Calculated properties

| crystal | space group | case | theory | remark | result |
|---|---|---|---|---|---|
| YGa$_3$ | Pm$\bar{3}$m | - | HSE06 | - | volume 19.5 Å³ per atom |
| ordered Hg$_{0.75}$Zn$_{0.25}$S$_{0.25}$Te$_{0.75}$ | R3m | -1.2% (11$\bar{2}$0) biaxial strain | HSE06 | - | theoretical band gap 0.49 eV |
| TiMoNiAu | P4mm | - | optB88-vdW | - | energy of formation -0.17 eV per atom |
| Ag$_4$ZrTe$_3$S | Cm | constrained to the Ag$_4$TiTe$_3$S lattice | r2SCAN | without LO-TO splitting | top optical phonon 370 cm⁻¹ |
| GaIBr | C2/m | - | PET-OMat-S+D3(BJ) (machine-learned potential) | - | bulk modulus 10 GPa |
| V3Al | Pm-3n | - | r2SCAN | doubtful | lowest optical phonon at the zone centre (negative if imaginary) 61.62 cm⁻¹ |
| Y$_3$As$_2$Se | C2/m | - | PET-OMat-S (machine-learned potential) | - | highest zone-centre vibration of the computed cell 203.4 cm⁻¹ |
| SbGa$_3$N$_2$As$_2$ | P3m1 | - | HSE06 | - | energy of formation -0.01 eV per atom |
| ordered LiNbSe$_{1.5}$S$_{0.5}$ | P3m1 | - | LDA | without LO-TO splitting | top optical phonon 425 cm⁻¹ |
| MnAu2Ga | Fm-3m | +2.4% uniaxial strain along [110] | HSE06 | - | density of states within about 0.2 eV of the Fermi level 0.278 states/eV per atom; spin polarisation near the Fermi level -15.48 %; largest spin moment on one atom 4.498 μB |
| ScInW2N6 | Pm | -1% biaxial strain in the (100) plane | vdW-DF3-opt2 | - | theoretical band gap 1.25 eV |
| Ta$_2$TiVN$_4$ | P4mm | - | MACE-MPA-0 (machine-learned potential) | - | energy of formation -1.21 eV per atom |